Computed values

TaSiC2 [No. 160], neutral C vacancy (site 6 of 8), 48-atom cell, from the pure elements by r2SCAN+SOC (remark: doubtful: it includes the strain energy of another functional's geometry) => E_f 0.83 eV
L12 AuCu3 [Pm-3m], Ca substituting for Cu, 1 in 24 by r2SCAN => substitution energy E_sub 0.11 eV
Mg2Zn2SSeTe2 [No. 81] by r2SCAN => formation enthalpy -0.99 eV per atom
RhNiP [P4/nmm], (100) surface, 5.2 Å film by PBEsol => ionization potential (IP) 5.03 eV
KInSbH [R3m], (11-20) surface, 13.6 Å film by PET-OMat-S+D3(BJ) (machine-learned potential) => surface energy γ 0.46 J/m2
Mg5Pt6Al [No. 71], Fe substituting for Pt (13-fold site), 1 in 12 by PET-OMat-S (machine-learned potential) => substitution energy E_sub 2.29 eV
Mg2LaAs2, (10-11)-oriented film, about 10 Å thick (on the ordered crystal's own axes), with Bi for the outermost As by HSE06 => N(E) within ~0.2 eV of EF 0.481 states/eV per atom
CaRuIrSi2 [I-4m2], (100) surface, 4.1 Å film by v2-sregTM => work function Φ 4.27 eV
Zr2WGe2 [No. 127] by PET-OMAD-S (machine-learned potential) => V/N 17.3 Å³ per atom
MnCo4 [I4/m] by PBEsol (remark: doubtful) => N(E) within ~0.2 eV of EF 1.347 states/eV per atom, spin polarization near the Fermi level -28.64 %, Hill-averaged shear modulus GH 140.1 GPa, Young's modulus E in the Hill approximation 341.6 GPa, C11 356.9 GPa, C12 103.2 GPa
ZrNiBi [Cmcm] by r2SCAN+rVV10 => N(E) within ~0.2 eV of EF 0.550 states/eV per atom
Ga2Al5N7 [No. 160] by MACE-MPA-0+D3(BJ) (machine-learned potential) => Hill-averaged shear modulus GH 112.4 GPa, Young's modulus E in the Hill approximation 283.2 GPa, C11 381.6 GPa, C12 119.6 GPa, C13 86.06 GPa, C33 419.7 GPa
MoPt5 [No. 189], (10-10) surface plane, 16.6 Å film by BEEF-vdW => work function Φ 5.51 eV
CaY2Au2CuIn3 [No. 38], (110) surface plane, 5.4 Å film by LDA => theoretical VBM–CBM gap 0.00 eV
Y5Bi4Se [No. 87], (100) surface plane, 19.4 Å film by mTASK (remark: doubtful) => N(E) within ~0.2 eV of EF 0.251 states/eV per atom
tetragonal antiperovskite Li2HOCl, neutral H vacancy, 40-atom cell by r2SCAN+SOC => net spin magnetic moment per cell 1 μB, maximum local spin moment 0.727 μB, largest orbital moment magnitude on any atom 0.000 μB
Ba4Rh2AgAuN2 [I4/mmm] by mBEEF => N(E) within ~0.4 eV of EF 0.387 states/eV per atom, excess enthalpy over a mechanical mixture of P4/mmm Ba2RhAgN and P4/mmm Ba2RhAuN -0.013 meV/atom
Cu2SnBr6 [R-3], sheet, 3 layers by r2SCAN+D3(BJ) => theoretical VBM–CBM gap 0.49 eV
sodium bismuthide (Na3Bi) [No. 165], (0001) surface plane, 14.4 Å film by HSE12s+SOC => ionization potential (IP) 2.68 eV
Ca2Zn4Ga3Si [P-4m2], neutral Zn vacancy (site 3 of 3), 30-atom cell by HSE06 => N(E) within ~0.4 eV of EF 0.253 states/eV per atom
wurtzite cadmium telluride, Ga substituting for Cd, 1 in 18 by PBEsol (remark: doubtful) => net spin magnetic moment per cell 0.250 μB, maximum local spin moment 0.054 μB
bismuth diselenide (BiSe2) [No. 2], Sn substituting for Bi, 1 in 12 by rev-vdW-DF2 (remark: doubtful: it includes the strain energy of another functional's geometry) => substitution energy E_sub 0.20 eV
K2PbSSe [P21/m], (010) surface, 8.6 Å film by optB88-vdW => ionization potential (IP) 3.47 eV
CdIn4As4Se [No. 160], (11-20) surface plane, 6.5 Å film by PBEsol => ionization potential (IP) 5.01 eV